Simulation summary

We ran GGA-PBE on orthorhombic MnY2S4 (#36) and found that its net magnetization is 0.00 Bohr magnetons per atom. When hexagonal NiPaP (#194) is calculated with GGA-PBEsol, the net magnetization is 0.00 Bohr magnetons per atom.